Calculated properties

Compound; Space group; Case; Functional; Remark; Result
C15 TaV₂; -; Cd_V defect, 1 of 16 replaced; HISS; -; average DOS within approximately ±0.4 eV of the Fermi level 0.471 states/eV per atom
Cu2 Mg1 S2 Se2 Si1; #42; (110) surface, 8.3 Å thick; HSE06; -; theoretical minimum direct band gap 1.960 eV
P1 S1 U1; #129; Br_S defect, 25% Br-doped; M06-SX; -; "total spin moment per cell 10.11 Bohr magnetons; max. atomic spin moment ms 2.646 Bohr magnetons"
Bi2Sb2S3Se3; Pmc21; sheet, 2 layers; HSE06+D3(BJ); -; electron effective mass m* 0.24 m_0
Ba2 Co1 S6 U1; #225; V_U⁰ defect, supercell size: 40 atoms; PBEsol; -; "average DOS within approximately ±0.4 eV of the Fermi level 0.728 states/eV per atom; total spin moment per cell 0.000 Bohr magnetons; max. atomic spin moment ms 0.000 Bohr magnetons"
Pd6 Pt2 V1; #69; -; PET-OMat-S (machine-learned potential); -; V/N 15 A^3/atom
SnGe5; P1; neutral Ge vacancy (site 9 of 10), 36-atom cell, Ge-rich; optB88-vdW; doubtful: it includes the strain energy of another functional's geometry; formation energy 0.7 eV
Ba1 Ga3; #194; (101̄1) surface, 14.5 Å thick; vdW-DF3-opt2; -; work function 3.7 eV
GaNbO4; Pnc2; -; PBEsol; doubtful; electron effective mass m* 1.50 m_0
Cu3 Mg4 Rh1; #123; Hᵢ⁰ defect, 32-atom supercell, referenced to the pure elements; WC; doubtful: it includes the strain energy of another functional's geometry; formation energy -0.3 eV
CoAg2Al2; I4mm; In substituting for Al (12-fold site), 1 in 10; PET-OMat-S (machine-learned potential); -; energy of substitution 0.5 eV
Ag1 Pd2 Sn1; #123; Heᵢ⁰ defect, 32-atom supercell, referenced to the pure elements; r2SCAN; -; formation energy 2.7 eV
Ag8 In3; #12; -; r2SCAN; -; E_f 0.0 eV per atom
Cu10In5B5As2S18; P1; middle pair; r2SCAN; -; pair binding energy (negative = bound) -0.246 eV
Al1 Ga4 Ir1; #140; -; PET-OMat-S (machine-learned potential); -; V/N 17 A^3/atom
B3 N6 Na1 Pb4; #229; -; PET-OMAD-S (machine-learned potential); -; E_f -0.1 eV per atom
Nb8 W1; #139; -; PET-OMAD-S (machine-learned potential); -; "GH 29.29 GPa; aggregate Young's modulus Y (VRH) 82.79 GPa; stiffness matrix element C11 215.2 GPa; stiffness matrix element C12 130.3 GPa; stiffness matrix element C13 130.7 GPa; stiffness matrix element C33 218.2 GPa"
Ag3 Au1 Pt2; #164; (0001) surface, 7.1 Å thick; r2SCAN; -; average DOS within approximately ±0.2 eV of the Fermi level 0.404 states/eV per atom
MgPt6Pd; Fm-3m; Li substituting for Mg, 1 in 4; PBEsol; -; average DOS within approximately ±0.4 eV of the Fermi level 0.977 states/eV per atom
Bi1 F1 O2 Pb1; #11; V_F⁰ defect, supercell size: 30 atoms; HSE06; doubtful: a missing or small moment may come from starting with too little spin, or none; "theoretical max. energy gap near EF 2.621 eV; theoretical HOMO-LUMO energy gap ΔEHL 0.000 eV; total spin moment per cell 0.000 Bohr magnetons; max. atomic spin moment ms 0.000 Bohr magnetons"
Cr3 Ge2 Mo2 V1; #5; -; r2SCAN; -; V/N 13 A^3/atom
HfTa2MoC4; I-4m2; neutral Hf vacancy, 32-atom cell, from the pure elements; r2SCAN; -; formation energy 4.6 eV
double perovskite CaHe₂ZrF₆; -; V_Ca⁰ defect, supercell size: 40 atoms; HSE06; doubtful: the cell's symmetry or starting geometry may have kept it from a lower structure; "theoretical max. energy gap near EF 8.147 eV; theoretical HOMO-LUMO energy gap ΔEHL 0.000 eV; max. atomic spin moment ms 0.335 Bohr magnetons"
Ga2 S1 Se1 Te1; #9; Br_Se defect, 1 of 6 replaced; r2SCAN; -; energy of substitution 1.3 eV
As4 B2 In3 P1; #44; -; PBEsol; -; "aggregate shear-wave velocity VS 2.477 km s⁻¹; Debye temperature from elastic constants 298.9 K"
Hf1 Mo1 Zn1 Zr1; #99; (110) surface, 4.8 Å thick; r2SCAN-L; -; average DOS within approximately ±0.2 eV of the Fermi level 0.916 states/eV per atom
Hf2 S4 Se2 Ti1; #164; Br_Se defect, 1 of 8 replaced; r2SCAN+D3(BJ); -; "unit cell dimension a 3.591 Å; cell parameter along the c axis 17.79 Å; mean distance between the dopant and its 3 nearest neighbours 2.748 Å; volume change per atom -0.189 %"
In1 La2 Zn1; #123; (110) surface, 10.6 Å thick; r2SCAN; doubtful: the cells may differ in a second way, such as a distortion that only some of them made, so their differences needn't come from the stated change; work function 2.9 eV
Sb1 Sc1 Se2 Te1; #8; two-dimensional (2D) nanosheet, 2L; HSE06+D3; doubtful; ionisation energy 4.2 eV
ordered W₀.₆Mo₀.₄S₂; -; W_Mo⁰ defect (site 1 of 2) in a sheet, supercell size: 30 atoms; HSE06; -; "thickness d from the bottommost to the topmost atom 3.114 Å; mean outward NN displacement Δr around the defect 0.002 Å; largest displacement of a host atom 0.008 Å"
Ag2SiTe3; Cc; -; HISS+SOC; -; "theoretical minimum direct band gap 1.134 eV; harmonic average of the effective mass of holes over crystal directions 0.213 m_0"
Bi2 Ge3 S6; #8; -; r2SCAN+rVV10; -; average DOS within approximately ±0.4 eV of the Fermi level 0.171 states/eV per atom